Ba2MgS2BrCl (I4mm)
functional: MS1
volume per atom: 29 Å³ per atom

tin sulfide Sn₂S₃ (C2/m)
functional: r2SCAN+rVV10
density of electronic states g(E) within roughly 0.4 eV on either side of the Fermi level: 0.312 states/eV per atom
highest Γ-point phonon frequency of the simulation cell: 297.1 cm^-1